{"compound": "Hf₂TiCrN₄", "space_group": "Imma", "system": "ordered Imma structure with 46% unlike-atom pairs", "method": "r²SCAN", "ρ [g/cm³]": 10.21, "average nearest-neighbor distance [angstrom]": 2.164, "unit cell dimension a [angstrom]": 6.152, "lattice constant b [angstrom]": 6.200, "unit-cell parameter c [angstrom]": 8.749}
{"compound": "Pu₄LuCo₃", "space_group": "I4/mcm", "method": "GGA-PBEsol", "remark": "doubtful", "ρ [g/cm³]": 14.80, "average nearest-neighbor distance [angstrom]": 2.665, "unit cell dimension a [angstrom]": 10.13, "unit-cell parameter c [angstrom]": 5.804, "mean bond length between the Lu site and its 6 nearest neighbours [angstrom]": 2.784}
{"compound": "In3S4", "space_group": "Fd-3m", "system": "-1% biaxial strain in the (001) plane", "method": "r²SCAN", "ρ [g/cm³]": 4.676, "average nearest-neighbor distance [angstrom]": 2.581, "minimum first-shell distance around S [angstrom]": 2.549, "maximum distance from S to its first-shell neighbors [angstrom]": 2.687, "out-of-plane strain ε⊥ for the (001) orientation [%]": 1.477}
{"compound": "NiAg₇", "space_group": "I4/mmm", "method": "r²SCAN", "ρ [g/cm³]": 10.31, "average nearest-neighbor distance [angstrom]": 2.802, "unit cell dimension a [angstrom]": 4.049, "unit-cell parameter c [angstrom]": 15.99, "mean bond length between the Ag site and its 12 nearest neighbours [angstrom]": 2.857}
{"compound": "Fe₆InSi", "space_group": "R-3m", "method": "GGA-PBEsol", "ρ [g/cm³]": 8.414, "average nearest-neighbor distance [angstrom]": 2.370, "unit cell dimension a [angstrom]": 4.040, "unit-cell parameter c [angstrom]": 20.02, "mean bond length between the In site and its 14 nearest neighbours [angstrom]": 2.701}
{"compound": "Li2WF6", "space_group": "P-31c", "method": "r²SCAN", "ρ [g/cm³]": 5.287, "average nearest-neighbor distance [angstrom]": 1.991, "unit cell dimension a [angstrom]": 5.172, "unit-cell parameter c [angstrom]": 8.452}
{"compound": "Pb₄SSeTe₂", "space_group": "I4/mmm", "method": "HSE06", "ρ [g/cm³]": 7.889, "average nearest-neighbor distance [angstrom]": 3.047, "unit cell dimension a [angstrom]": 6.334, "unit-cell parameter c [angstrom]": 25.08}
{"compound": "In₃ScO₆", "space_group": "R-3", "method": "r²SCAN", "ρ [g/cm³]": 6.237, "average nearest-neighbor distance [angstrom]": 2.112, "unit cell dimension a [angstrom]": 9.125, "unit-cell parameter c [angstrom]": 10.75, "mean bond length between the In site and its 6 nearest neighbours [angstrom]": 2.206}
{"compound": "Nb2PtLi3", "space_group": "Pmm2", "method": "r²SCAN", "ρ [g/cm³]": 6.918, "average nearest-neighbor distance [angstrom]": 2.632, "unit cell dimension a [angstrom]": 2.687, "lattice constant b [angstrom]": 4.209, "unit-cell parameter c [angstrom]": 8.527, "mean bond length between the Li site and its 12 nearest neighbours [angstrom]": 2.850}
{"compound": "Mg2Zn5O7", "space_group": "Imm2", "system": "Imm2 order with 48% unlike pairs", "method": "HSE06", "ρ [g/cm³]": 4.836, "average nearest-neighbor distance [angstrom]": 1.973, "unit cell dimension a [angstrom]": 3.241, "lattice constant b [angstrom]": 22.64, "unit-cell parameter c [angstrom]": 4.561}
{"compound": "Ge₂Te", "space_group": "C2/m", "method": "GGA-PBEsol", "ρ [g/cm³]": 5.700, "average nearest-neighbor distance [angstrom]": 2.573, "unit cell dimension a [angstrom]": 15.10, "lattice constant b [angstrom]": 3.943, "unit-cell parameter c [angstrom]": 10.82, "interaxial angle β in the conventional cell [°]": 99.37}
{"compound": "SrSiOSe₂", "space_group": "P2₁2₁2₁", "method": "r²SCAN", "ρ [g/cm³]": 4.056, "average nearest-neighbor distance [angstrom]": 2.073, "unit cell dimension a [angstrom]": 4.637, "lattice constant b [angstrom]": 8.300, "unit-cell parameter c [angstrom]": 12.32, "mean bond length between the Si site and its 2 nearest neighbours [angstrom]": 1.660}